DFT results

## a-InGaZnO4 (cooling rate 270 K/ps), Ga atom (bonded to 4 O at 1.84 to 1.92 Å), quenched structure 8, no defects
r2SCAN results
remark: such values missed their lab check; a learned potential made the glass; the sign means little, as η is near 1
quadrupole interaction constant C_Q of the ⁷¹Ga nucleus: -10.5 MHz
quadrupolar asymmetry: 0.94